DFT results

Within HSE06, a V_N–Cl pair near the SiO2/GaN heterointerface on the polar faces (distance from interface 1 1.3 Å, within GaN, (0001) Ga-face in contact with SiO2) (remark: one site in one model) is found to have a net spin magnetic moment in charge state +2 of 0.00 μ_B, a minimum bond length at the Cl atom (Cl–Ga bond), charge state +2 of 2.389 angstrom and an intrinsic atomic orbital (IAO) partial charge of Cl in charge state +2 of 0.00 e.
Within HSE06, a single arsenic vacancy near the interface of fully strained Al0.25Ga0.75As on (001)-oriented GaAs (9.2 Å inside the GaAs layer from interface no. 1, 4-fold Ga coordination) (remark: one site in one model) is found to have a net spin magnetic moment in charge state +1 of 0.00 μ_B and a d(Ga–Ga), shortest across the vacancy in the +1 charge state of 2.95 angstrom.
Al_Si near the SiO2/Al0.25Ga0.75N polar-face interfaces (within amorphous SiO2, 2.4 Å from interface 1 (Al0.25Ga0.75N (0001), metal face, against SiO2), 4 O neighbours at the site) was studied in HSE06 (remark: one site in one model), where its net spin magnetic moment in charge state 0 equals 1 μ_B, its minimum bond length at the Al atom (Al–O bond), charge state 0 equals 1.697 angstrom, its intrinsic atomic orbital (IAO) partial charge of Al in charge state 0 equals 1.40 e and its largest Hirshfeld-projected spin on any one atom, an O atom, charge state 0 equals 0.49 μ_B.
Within r2SCAN+rVV10, one Cl atom on free-standing monolayer 1H-WS2 with one S vacancy in the upper face (at the transition state for passing through) (remark: bonds of the sheet break open) is found to have a net spin magnetic moment μ_s of 1 μ_B.
S substituting for O near the interface of amorphous HfO2 on single-layer MoS2 (within a-HfO2, 0.9 Å beyond interface 2, first shell of 3 Hf) was studied in HSE06+D3(BJ) (remark: one site in one model), where its net spin magnetic moment in charge state +2 equals 0.00 μ_B, its minimum bond length at the S atom (S–O bond), charge state +2 equals 1.754 angstrom and its intrinsic atomic orbital (IAO) partial charge of S in charge state +2 equals -0.02 e.
Within HSE06, a regular Si atom (as a self-trapping site) near the interface of nitrided SiO2 on Si(001) (2.8 Å from interface 1 in a-SiO2, coordinated by 2 N and 2 O) (remark: one site in one model) is found to have a net spin magnetic moment in charge state 0 of 0.00 μ_B.
a single Ni adatom on a free-standing WS2 (2H) monolayer at 2% biaxial compression was studied in HSE06 (remark: such sites, shapes and spins missed their lab check), where its net spin magnetic moment (q = +1) equals 1 μ_B, its Ni–S bond length to the nearest neighbor (q = +1) equals 2.24 angstrom, its vertical height of Ni above the outermost atomic layer of the monolayer, charge state +1 equals 1.28 angstrom, its net atomic charge of Ni from Bader analysis, charge state +1 equals 0.64 e, its net spin magnetic moment (q = 0) equals 0.0 μ_B and its Ni–S bond length to the nearest neighbor (q = 0) equals 2.10 angstrom.
Within HSE06, a substitutional S at the N dangling-bond site (two Si neighbours) close to the Si3N4/GaN polar-face interfaces (depth 2.5 Å in a-Si3N4 from interface 2 with the N face (000-1) of GaN) (remark: one site in one model) is found to have a net spin magnetic moment in charge state +2 of 0.00 μ_B, a minimum bond length at the S atom (S–N bond), charge state +2 of 1.796 angstrom and an intrinsic atomic orbital (IAO) partial charge of S in charge state +2 of 0.03 e.